Simulation summary

* orthorhombic LiCu₂VS₄ (P222): DFT-HSE06 calculated band gap 2.03 eV
* Mg2HgTe3 (Cc): DFT-HSE06 calculated band gap 2.07 eV
* AgGa2AsS2 (P-4m2): DFT-HSE06 calculated band gap 1.26 eV
* Rb3HgO(PO4) (Cm): DFT-HSE06 calculated band gap 4.08 eV